formula  symmetry  case  functional  remark  ΔEf at -2% biaxial strain in the (001) plane, lowest-energy defect orientation, q = 0 [meV]
3C-SiC  F-43m  B on Si's site next to B on Si's site, in its lowest form at each charge  DFT-HSE06  it may have changed its form; not checked against measurements  -610